r2SCAN predicts that Ga6AsP2Sb3 [C2/m] (on the lattice of In6AsP2Sb3) has a density of states N(E) averaged over approximately EF ± 0.4 eV of 0.409 states/eV per atom.
r2SCAN+D4 predicts that ordered Mg0.2Zn0.8Te [I-4m2, No. 119] (remark: without LO-TO splitting) has a maximum zone-center phonon frequency (no LO-TO splitting) of 302 cm⁻¹.
r2SCAN predicts that GaLaRh [C2/m, No. 12] (on the lattice of LaCuGa) has a density of states N(E) averaged over approximately EF ± 0.2 eV of 0.711 states/eV per atom, an intraband plasma frequency ωp (isotropic average) of 3.329 eV and a direction-averaged ρλ of 17.47 10⁻¹⁶ Ω m².
PBEsol gives Mg2AlBiO6 [R3] a ΔEf of -2.20 eV per atom.
PBEsol predicts that NbO6ScSr2 [C2/m, No. 12] has a volume per atom of 13.0 Å³/atom.
PBEsol gives SbTaZn2 [I-4m2, No. 119] a volume per atom of 16.7 Å³/atom.
r2SCAN predicts that Ir2La [Fd-3m, No. 227] has a density of 15.22 g/cm³, an average nearest-neighbor distance of 2.880 angstrom, a unit-cell edge length a of 7.702 angstrom and a mean distance between the iridium site and the 6 closest atoms of 2.723 angstrom. Measurements on it find a = 7.688 Å (C15 Cu2Mg type).
DD-r2SCANH predicts that Cd2GaLiSe4 [I-4, No. 82] has a theoretical lowest direct bandgap of 2.691 eV.